First-principles data

Compound, Case, Theory, Aluminum–nitrogen distance for the bond that the reaction forms [Å], Aluminum-nitrogen bond order from Mayer analysis for the bond that the reaction forms
intermediate of the gas-phase ligand exchange Hf(N(CH3)2)4 + AlCl3 → Hf(N(CH3)2)3Cl + Al(N(CH3)2)Cl2, "S = 0, new bonds formed and old bonds not yet broken", ωB97X-D3(BJ), 1.89, 0.72